Simulation summary

compound  symmetry  theory  energy of mixing from BaZrS3 and BaHfS3 in the Pnma structure [meV/atom]
Ba4Hf3ZrS12  P-1  PET-OMAD-S (machine-learned potential)  -0.387